orthorhombic Y2ZrO5 [Pnma]; the Bethe-Salpeter equation for an X-ray absorption spectrum (on r²SCAN's bands) (remark: at one of O's 4 sites); σ_abs at the first O K-edge XAS peak (BSE) 1.40 Mb
trigonal ZrGe2O6 [P-31m]; the Bethe-Salpeter equation for an X-ray absorption spectrum (on r²SCAN's bands); σ_abs at the first O K-edge XAS peak (BSE) 1.14 Mb
monoclinic As2S3O12 [P21/c]; the Bethe-Salpeter equation for an X-ray absorption spectrum (on r²SCAN's bands); σ_abs at the first O K-edge XAS peak (BSE) 1.93 Mb
ZnCrO4 [Cmcm]; the Bethe-Salpeter equation for an X-ray absorption spectrum (on r²SCAN's bands) (remark: at one of O's 2 sites); σ_abs at the first O K-edge XAS peak (BSE) 3.08 Mb
α-hafnium oxide phosphate [C2/m]; the Bethe-Salpeter equation for an X-ray absorption spectrum (on r²SCAN's bands); σ_abs at the first O K-edge XAS peak (BSE) 0.87 Mb
Sr4Cu2O7 [P21/c]; the Bethe-Salpeter equation for an X-ray absorption spectrum (on r²SCAN's bands) (remark: at one of O's 4 sites); σ_abs at the first O K-edge XAS peak (BSE) 2.31 Mb
pyrochlore lanthanum hafnate; the Bethe-Salpeter equation for an X-ray absorption spectrum (on r²SCAN's bands) (remark: at one of O's 2 sites); σ_abs at the first O K-edge XAS peak (BSE) 1.97 Mb
orthorhombic bismuth tungstate (Bi2WO6) [Aea2]; the Bethe-Salpeter equation for an X-ray absorption spectrum (on r²SCAN's bands) (remark: at one of O's 3 sites); σ_abs at the first O K-edge XAS peak (BSE) 2.17 Mb
rhombohedral barium arsenate (Ba3(AsO4)2) [R-3m]; the Bethe-Salpeter equation for an X-ray absorption spectrum (on r²SCAN's bands); σ_abs at the first O K-edge XAS peak (BSE) 2.26 Mb
monoclinic calcium arsenate (Ca3(AsO4)2) [P21/c]; the Bethe-Salpeter equation for an X-ray absorption spectrum (on r²SCAN's bands) (remark: at one of O's 8 sites); σ_abs at the first O K-edge XAS peak (BSE) 2.06 Mb
tetragonal HoZnAsO [P4/nmm]; the Bethe-Salpeter equation for an X-ray absorption spectrum (on r²SCAN's bands); σ_abs at the first O K-edge XAS peak (BSE) 1.33 Mb
monoclinic calcium orthovanadate (Ca3V2O8) [C2/m]; the Bethe-Salpeter equation for an X-ray absorption spectrum (on r²SCAN's bands) (remark: at one of O's 3 sites); σ_abs at the first O K-edge XAS peak (BSE) 1.93 Mb
hexagonal Bi2Si3O9 [P63/m]; the Bethe-Salpeter equation for an X-ray absorption spectrum (on r²SCAN's bands) (remark: at one of O's 2 sites); σ_abs at the first O K-edge XAS peak (BSE) 1.45 Mb
ZnBeO2 [Pna21]; the Bethe-Salpeter equation for an X-ray absorption spectrum (on r²SCAN's bands) (remark: at one of O's 2 sites); σ_abs at the first O K-edge XAS peak (BSE) 1.19 Mb
Ba2Sn3O8 [C2/m]; the Bethe-Salpeter equation for an X-ray absorption spectrum (on r²SCAN's bands) (remark: at one of O's 3 sites); σ_abs at the first O K-edge XAS peak (BSE) 1.32 Mb
β-magnesium molybdate; the Bethe-Salpeter equation for an X-ray absorption spectrum (on r²SCAN's bands) (remark: at one of O's 5 sites); σ_abs at the first O K-edge XAS peak (BSE) 2.09 Mb